First-principles data

Crystal	Symmetry	Method	Remark	Mean atomic volume [Å³ per atom]
CoFeSi	Pnma, no. 62	HSE06	-	11.5
MnPt2Zn8	Immm	SevenNet-l3i5 (machine-learned potential)	not the ground state	15.0
Hg6CdZnS4Te2Se2	Cm, no. 8	PBEsol	-	27.6
BiInS2	Cm, no. 8	vdW-DF2	-	30.6
In2CoSc3	P4/mmm, no. 123	MACE-MPA-0 (machine-learned potential)	-	20.1
Si5GeC2Sn2	Cm	r2SCAN	-	18.4
Bi2GaBa7O2	I4/mmm, no. 139	SevenNet-0 (machine-learned potential)	-	37.0
Ni3AuBi8	R-3	PBEsol	-	23.8